BaHf(BO3)2(0001) (R-3, No. 148)
functional: r²SCAN
surface energy σ: 0.66 J m-2

MgCuSn (F-43m, No. 216)
functional: PBEsol
shear modulus G: 39 GPa
Young's modulus of elasticity: 100 GPa

Rb2SnTe4(001) (Pnma, No. 62)
functional: r²SCAN
surface energy σ: 0.19 J m-2

V4Mo (R-3m)
functional: r²SCAN
remark: the magnetic order is undecided
largest atomic magnetic moment: 0.60 Bohr magnetons
μ_0M_s: 0.00 T
absolute DOS spin polarization at EF: 0.00 %
lowest energy among non-FM spin configurations, referenced to FM: -3.5 meV per magnetic atom

Rb2CuTaTe4 (Fddd, No. 70)
functional: r²SCAN
shear modulus G: 7 GPa
Young's modulus of elasticity: 18 GPa

KNaLi2Mg2Si2S8 (Pca21, No. 29)
functional: r²SCAN+rVV10
formation energy from the elements: -1.33 eV/atom

BaLaAlSiO6 (F-43m, No. 216), temperature: 600
functional: Boltzmann equation in r²SCAN
r2SCAN direction-averaged lattice thermal conductivity κL at 600 K: 4.1 W/(m·K)
lowest directional κL at 600 K (r2SCAN, phonon BTE): 4.12 W/(m·K)
r2SCAN Boltzmann-transport lattice thermal conductivity anisotropy (highest/lowest direction) at 600 K: 1.00
average phonon broadening relative to mode frequency at 600 K from the BTE with the r2SCAN functional: 5.84 %
coherence fraction κC/(κP + κC) at 600 K from r2SCAN BTE calculations: 20.76 %

CaPtSn (F-43m, No. 216)
functional: r²SCAN
median-to-maximum ratio of the plasma frequencies along the three principal axes: 1
fraction of incident solar radiation absorbed by a flat surface: 40 %
T_vis (daylight, 10 nm thick film): 60 %
plasmonic quality factor −ε1/ε2 at 633 nm: 0.87
reflectance at 633 nm: 55 %
absolute reflectance anisotropy between polarizations at 633 nm: 0 points

GdNiO3 (Pnma)
functional: r²SCAN
density ρ: 8.17 g cm⁻³
energy relative to the most stable decomposition products: -66 meV/atom
cohesive energy Ec: 5.90 eV/atom
total density of states (TDOS) at EF: 0.11 per eV per atom

TlNbO2Cl2 (Amm2, No. 38)
functional: a fit to the RPA's screening (on r²SCAN's bands)
range-separation parameter μ: 1.25 Å⁻¹

ordered Sn0.375Ge0.5Si0.125 (I-42m, No. 121)
functional: HSE06
calculated minimum vertical gap between the valence and conduction bands: 0.53 eV

MgCd4Ge2Te4Se3 (P3m1, No. 156)
functional: DD-RSH-CAM with spin-orbit coupling
calculated band-gap energy: 1.30 eV